Computed values

Q: What does HSE06 give for substitutional Si on the As site (Si_As) (site 1 of 4) in Ni₄Hf₃As₄ (P1, #1) (1 in 12)?
A: The density of electronic states g(E) within roughly 0.4 eV on either side of the Fermi level is 0.182 states/eV per atom.